Simulation summary

an adlayer of C6H6 on Mo(110), 1.75 nm² cell by rev-vdW-DF2 -> electron work function at a surface coverage of 2.3 nm⁻² 3.60 eV, average net Bader charge on each adsorbate at 2.3 nm^-2 -1.04 e, electron work function at a surface coverage of 2.9 nm⁻² 3.51 eV, average net Bader charge on each adsorbate at 2.9 nm^-2 -1.08 e
TaP (space group I41md), free-standing 0.57 nm thick (001) film, 4 atomic layers, unlike faces with the top one Ta-terminated by PBEsol on rescaled r2SCAN geometries (remark: this method missed its lab check on elements' work functions) -> average work function of the top and bottom surfaces 4.76 eV
(111) facet of NiSi, Ni/Si-terminated, with adsorbed CN, 1.16 nm² surface supercell by rev-vdW-DF2 -> electron work function at a surface coverage of 6.0 nm⁻² 7.09 eV, average net Bader charge on each adsorbate at 6.0 nm^-2 -1.29 e, electron work function at a surface coverage of 6.9 nm⁻² 7.42 eV, average net Bader charge on each adsorbate at 6.9 nm^-2 -1.19 e
MeCp/Ir(211) adlayer, 1.82 nm² surface supercell by rev-vdW-DF2 -> electron work function at a surface coverage of 2.2 nm⁻² 3.85 eV, average net Bader charge on each adsorbate at 2.2 nm^-2 -0.20 e, electron work function at a surface coverage of 2.7 nm⁻² 3.67 eV, average net Bader charge on each adsorbate at 2.7 nm^-2 -0.23 e, electron work function at a surface coverage of 3.3 nm⁻² 3.65 eV, average net Bader charge on each adsorbate at 3.3 nm^-2 -0.27 e
RuSi (space group Pm-3m), suspended (111)-oriented film, 0.42 nm in thickness,, 5-layer slab, Si-terminated on both sides by PBEsol on rescaled r2SCAN geometries (remark: this method missed its lab check on elements' work functions) -> Φ 5.16 eV
NiAl (space group Pm-3m), free-standing 1.29 nm thick (100) film, 9 atomic layers, both faces Al-terminated, with 6.1 F atoms/nm² adsorbed in an ordered layer on the top face by RPBE on rescaled r2SCAN geometries (remark: this method missed its lab check on elements' work functions) -> average work function of the top and bottom surfaces 4.87 eV
atomic bromine overlayer on the Mo/Si-terminated tetragonal MoSi2(110) surface, 1.25 nm² surface supercell by rev-vdW-DF2 -> electron work function at a surface coverage of 6.4 nm⁻² 5.87 eV, average net Bader charge on each adsorbate at 6.4 nm^-2 -0.42 e, electron work function at a surface coverage of 7.2 nm⁻² 5.65 eV, average net Bader charge on each adsorbate at 7.2 nm^-2 -0.43 e
overlayer of CH3O on Si-terminated CoSi2(111), 1.12 nm² surface supercell by rev-vdW-DF2 (remark: the surface itself rearranges; the thin slab's top layer has slid) -> electron work function at a surface coverage of 6.3 nm⁻² 4.08 eV, average net Bader charge on each adsorbate at 6.3 nm^-2 -0.81 e, electron work function at a surface coverage of 8.1 nm⁻² 3.91 eV, average net Bader charge on each adsorbate at 8.1 nm^-2 -0.80 e, electron work function at a surface coverage of 9.0 nm⁻² 3.66 eV, average net Bader charge on each adsorbate at 9.0 nm^-2 -0.80 e
an adlayer of EtCp on Ru(10-15), 1.69 nm² cell by rev-vdW-DF2 (remark: a forced packing, past saturation) -> electron work function at a surface coverage of 4.7 nm⁻² 3.81 eV, average net Bader charge on each adsorbate at 4.7 nm^-2 -0.34 e
Al3Sc (space group Pm-3m), suspended (111)-oriented film, 3.07 nm in thickness,, 13 monolayers by RPBE on rescaled r2SCAN geometries (remark: this method missed its lab check on elements' work functions) -> Φ 4.19 eV
self-adsorbed atomic Cu on Cu(111), 0.9 nm² surface supercell by rev-vdW-DF2 (remark: lies above a mixture of thinner and denser layers in rev-vdW-DF2) -> electron work function at a surface coverage of 4.4 nm⁻² 4.57 eV, average net Bader charge on each adsorbate at 4.4 nm^-2 0.01 e, electron work function at a surface coverage of 6.7 nm⁻² 4.50 eV, average net Bader charge on each adsorbate at 6.7 nm^-2 0.00 e, electron work function at a surface coverage of 8.9 nm⁻² 4.66 eV, average net Bader charge on each adsorbate at 8.9 nm^-2 -0.01 e
MoP (space group P-6m2), free-standing 3.02 nm thick (0001) film, 19 atomic layers, both faces Mo-terminated by RPBE on rescaled r2SCAN geometries (remark: this method missed its lab check on elements' work functions) -> Φ 3.92 eV